Computed values

| Compound | Space group | Functional | Atomic volume [Å³ per atom] |
|---|---|---|---|
| RbKSr2Bi2 | P4mm | GGA-PBEsol | 45.5 |